Cu2O in Pn-3m by HSE06 => calculated smallest direct gap 1.958 eV; vs experiment: band gap = 2.17 eV (cuprite)
Pb4S3Se in R-3m by HSE06 => calculated smallest direct gap 0.967 eV
OsSe2, (001)-oriented film, about 9 Å thick, with tellurium in place of the outermost selenium by PBE => calculated smallest direct gap 0.245 eV
KInS2 in R-3m by PBEsol => calculated smallest direct gap 2.127 eV
Cd2SSe in P3m1 by optB86b-vdW => calculated smallest direct gap 0.701 eV
InN in F-43m, (110) surface, 14.1 Å film by PBEsol => calculated smallest direct gap 0.304 eV; vs experiment: bulk InN (zincblende, F-43m): band gap = 0.61 eV (direct)
Al3P2As, (100)-oriented film, ~8 Å thick ({110} of the parent cubic lattice), outermost As replaced by N by HSE06 => calculated smallest direct gap 2.392 eV
(11-20)-oriented Al2NP surface in P3m1, 6.9 Å thick film by HSE06 => calculated smallest direct gap 2.399 eV
(110)-oriented zincblende AlAs surface in F-43m, 10.1 Å thick film by PBE+D4 => calculated smallest direct gap 1.304 eV; vs experiment: bulk AlAs (F-43m): smallest direct gap = 3.01 eV (300 K)
(010)-oriented Ga3P2As surface in Imm2, 5.9 Å thick film by HSE06@PBE => calculated smallest direct gap 1.660 eV
(110)-oriented zincblende SiGe surface, slab thickness 9.8 Å, H-passivated by PBEsol => calculated smallest direct gap 0.978 eV
CdHgTe2, (11-20) film, about 9 Å thick ({110} on the underlying cubic axes), with S for the outermost Te by HSE06 => calculated smallest direct gap 1.267 eV